DFT results

| Crystal | Symmetry | Theory | Energy of mixing from Hf2N2O and Zr2N2O in the Cm structure [meV/atom] |
|---|---|---|---|
| ZrHf5N6O3 | Cm, no. 8 | DFT-PBEsol | 2.62 |